Calculated properties

Ir3Cd7 in Im-3m, -1.5% biaxial strain in the (111) plane, other dimensions held; DFT (r2SCAN); calculated bandgap 0.00 eV
Y2CoCu in #123; SevenNet-l3i5 (machine-learned potential) (remark: not the ground state); C44 5.94 GPa; ν_VRH 0.418; polycrystalline longitudinal sound velocity 4.024 km/s; v_t (polycrystal) 1.514 km/s; elastic-constant Debye temperature T_D 188.2 K